formula & symmetry & system & method & result \\
\hline
Nb2Co2In & #127 & (101) slab, 8.4 Å film & r²SCAN & average nearest-neighbor distance 2.467 Å; slab thickness d between the centres of the outermost atoms 7.465 Å; shortest interatomic distance d_min 2.337 Å \\
Zr2TaMoC4 & P1 & Sc substituting for Ta, 1 in 4 & r²SCAN & lattice parameter a 3.222 Å; b-axis length 5.575 Å; cell length c 5.586 Å; average distance from the dopant site to its 6 nearest neighbors 2.306 Å; lattice volume change on a per-atom basis 0.542 % \\